| formula | case | theory | remark | solution energy (taking up rock-salt BaO and giving off monoclinic HfO2) [eV per Ba] | change on doping in the vacuum-level step (face near the dopants minus far face) [eV] |
|---|---|---|---|---|---|
| freestanding (101)-oriented tetragonal Hf₀.₅Zr₀.₅O₂ (P42/nmc) thin film with a thickness of 6 cation layers | indexed on a 3.6 × 3.6 × 5.2 Å cell, Hf and Zr in alternate planes, bare, doped with 1 Ba for Hf and 1 O vacancy per 45 Å² cell, dopants in the second cation layer | r2SCAN on r2SCAN+rVV10 geometries | not checked against measurements; the doped film is only metastable | -0.057 | -0.65 |